{"formula": "MnCr2PbSe6", "sg": "R3, rhombohedral", "xc": "DFT (r2SCAN)", "magnetic moment [μ_B/atom]": 0.90}
{"formula": "LaTi7O12", "sg": "Im-3, cubic", "xc": "DFT (r2SCAN)", "magnetic moment [μ_B/atom]": 0.35}
{"formula": "Ru2Co3Pd2", "sg": "C2/m, monoclinic", "case": "in the Fe2Co3Pd2 lattice", "xc": "HSE12s", "magnetic moment [μ_B/atom]": 1.36}
{"formula": "Y3Fe2B2N3", "sg": "I4/mmm, tetragonal", "case": "FM spin arrangement", "xc": "optB86b-vdW", "magnetic moment [μ_B/atom]": 0.23}
{"formula": "VI5", "sg": "P-1", "case": "at 6 GPa", "xc": "DFT (LDA)", "magnetic moment [μ_B/atom]": 0.05}
{"formula": "FeNi2Ga", "sg": "P4/mmm, tetragonal", "case": "under an applied pressure of 5 GPa", "xc": "mTASK", "magnetic moment [μ_B/atom]": 0.95, "observed": "FeNi2Ga (orthorhombic martensite) at ambient pressure: saturation moment per atom = 0.792 μB (5 K)"}
{"formula": "CoNi5", "sg": "P4/mmm, tetragonal", "case": "biaxial ε_∥ = +1%, (001) plane", "xc": "hybrid DFT (HSE06)", "magnetic moment [μ_B/atom]": 1.00}
{"formula": "ZrCr2MnO8", "sg": "Cm, monoclinic", "case": "in the TiCr2MnO8 lattice", "xc": "HSE03", "magnetic moment [μ_B/atom]": 0.58}